[LDA] Ti2BN (1 0 0) [Cmcm, No. 63], d_slab = 4.7 Å: calculated band gap = 0.00 eV
[HSE12s] Ca5Au2 (0 0 1) [C2/c, No. 15], d_slab = 7.6 Å: calculated band gap = 0.00 eV
[HSE06] LiTaRuSi (1 1 0) [F-43m, No. 216], d_slab = 6.4 Å: calculated band gap = 0.00 eV
[r2SCAN+SOC] Ti2Mo2Rh (1 1 0) [I4/mmm, No. 139], d_slab = 8.8 Å: calculated band gap = 0.00 eV
[PBEsol+DMFT] BaDy2NiO5 [Immm, No. 71] (remark: 4f levels left out): calculated band gap = 2.21 eV
[HISS] AcZnPO [P4/nmm, No. 129]: calculated band gap = 1.57 eV
[HISS] SrNi2Ge2 (1 0 1) [I4/mmm, No. 139], d_slab = 3.8 Å: calculated band gap = 0.00 eV [experimental value: bulk SrNi2Ge2 (ThCr2Si2 type, I4/mmm): band gap 0 eV (a metal, no gap)]
[HSEsol] CaAuZn2 [Cmcm, No. 63]: calculated band gap = 0.00 eV
[PBEsol] SrGa2Al (0 0 1) [Pnma, No. 62], d_slab = 17.2 Å: calculated band gap = 0.00 eV
[r2SCAN] AgSn [I4/m], (101) surface, 8.9 Å film: calculated band gap = 0.00 eV
[HISS] Rb3NiO2, slab model of the (100) surface, thickness ~9 Å, K replacing the outermost Rb atoms: calculated band gap = 1.43 eV
[HSEsol] CaSiN2 [I-42d], (110) surface, 7.4 Å film: calculated band gap = 3.76 eV [experimental value: bulk CaSiN2 (orthorhombic, Pbca): optical gap 4.16 eV (approximate value, diffuse reflection spectrum)]
[r2SCAN] LuNi (0 1 0) [Pnma, No. 62], d_slab = 4.0 Å: calculated band gap = 0.00 eV
[r2SCAN+D3(BJ)+SOC] Sc6IrAg5 (0 1 0) [Cmmm, No. 65], d_slab = 21.4 Å: calculated band gap = 0.00 eV
[HSE06] LaAg4 [Cmcm, No. 63]: calculated band gap = 0.00 eV
[LMBJ] Mg4Zn3Cd3Se8Te2 [Cm, No. 8]: calculated band gap = 1.93 eV
[HISS] AgCdInS3 (0 1 0) [Cm, No. 8], d_slab = 8.1 Å: calculated band gap = 2.75 eV
[optPBE-vdW] InAlS3 [C2/m, No. 12], 2D sheet, layer number N = 1: calculated band gap = 1.54 eV
[HSE06] V2Sn3Te10 [C2/m, No. 12]: calculated band gap = 0.00 eV
[r2SCAN] Ag2BiSbF8 [I4/mmm, No. 139]: calculated band gap = 2.26 eV
[HSEsol] Ti3Cu2 [I4/mmm, No. 139]: calculated band gap = 0.00 eV
[PBEsol] Zr3W3N4 [C2, No. 5]: calculated band gap = 0.00 eV
[HSE06] NbCr (1 1 0) [Pm-3m, No. 221], d_slab = 8.7 Å: calculated band gap = 0.00 eV
[HISS+SOC] HfTiSSe3 [Pm, No. 6]: calculated band gap = 0.67 eV